[PBEsol] WSi3O8 (C222, no. 21): density = 5.689 g cm⁻³, ⟨dNN⟩ = 1.805 Å, lattice constant a = 5.106 Å, length of lattice vector b = 8.832 Å, lattice parameter c = 5.126 Å, mean separation ⟨d⟩ between tungsten and its 6 closest neighbors = 1.976 Å
[PBEsol] Ta-Ga compound Ta8Ga (Immm, no. 71): density = 16.06 g cm⁻³, ⟨dNN⟩ = 2.818 Å, mean separation ⟨d⟩ between gallium and its 8 closest neighbors = 2.816 Å
[PBEsol] Li-La-Ag-Au compound Li3LaAgAu3 (Cm, no. 8): density = 9.695 g cm⁻³, ⟨dNN⟩ = 2.686 Å, mean separation ⟨d⟩ between silver and its 10 closest neighbors = 2.817 Å, mean separation ⟨d⟩ between gold and its 10 closest neighbors = 2.872 Å
[r2SCAN] Ti2Co3NiGe4 (C222): density = 7.527 g cm⁻³, ⟨dNN⟩ = 2.384 Å, lattice constant a = 5.206 Å, length of lattice vector b = 10.13 Å, lattice parameter c = 5.204 Å, mean separation ⟨d⟩ between germanium and its 5 closest neighbors = 2.298 Å
[r2SCAN] Cu-Al-Ag compound Cu6AlAg (Cmmm, no. 65): density = 8.522 g cm⁻³, ⟨dNN⟩ = 2.568 Å, mean separation ⟨d⟩ between aluminum and its 12 closest neighbors = 2.596 Å, mean separation ⟨d⟩ between silver and its 12 closest neighbors = 2.625 Å
[HSE06] MgGeAsP (I212121): density = 3.627 g cm⁻³, ⟨dNN⟩ = 2.414 Å, lattice constant a = 5.806 Å, length of lattice vector b = 5.889 Å, lattice parameter c = 10.87 Å, mean separation ⟨d⟩ between phosphorus and its 4 closest neighbors = 2.446 Å
[PBEsol] Rh-Co-Ni-Ag compound Rh2CoNi5Ag4 (P1, no. 1): density = 10.45 g cm⁻³, ⟨dNN⟩ = 2.493 Å, lattice constant a = 5.145 Å, length of lattice vector b = 5.333 Å, lattice parameter c = 6.716 Å, mean separation ⟨d⟩ between cobalt and its 12 closest neighbors = 2.610 Å
[HSE06] La2YIn3Se4S2 (P-1, no. 2): density = 5.055 g cm⁻³, ⟨dNN⟩ = 2.924 Å, lattice constant a = 7.344 Å, length of lattice vector b = 7.368 Å, lattice parameter c = 8.010 Å, mean separation ⟨d⟩ between sulfur and its 6 closest neighbors = 3.099 Å
[r2SCAN] Hf-Ti-Mo-Ir compound HfTi3MoIr3 (C2/c, no. 15): density = 13.23 g cm⁻³, ⟨dNN⟩ = 2.698 Å, lattice constant a = 6.354 Å, length of lattice vector b = 12.44 Å, lattice parameter c = 6.317 Å, lattice angle β of the conventional cell = 90.21 °
[PBEsol] Ca2Mg10AlGa3 (C2): density = 2.539 g cm⁻³, ⟨dNN⟩ = 2.818 Å, lattice constant a = 9.392 Å, length of lattice vector b = 10.53 Å, lattice parameter c = 8.235 Å, lattice angle β of the conventional cell = 116.0 °
[r2SCAN] Sr-Li-Mg-In compound Sr6LiMgIn4 (C2/m, no. 12): density = 4.093 g cm⁻³, ⟨dNN⟩ = 3.503 Å, lattice constant a = 11.55 Å, length of lattice vector b = 8.207 Å, lattice parameter c = 9.167 Å, lattice angle β of the conventional cell = 108.3 °
[r2SCAN] Si2GeO6 (Cm, no. 8): density = 4.781 g cm⁻³, ⟨dNN⟩ = 1.799 Å, lattice constant a = 13.20 Å, length of lattice vector b = 2.739 Å, lattice parameter c = 4.322 Å, lattice angle β of the conventional cell = 92.66 °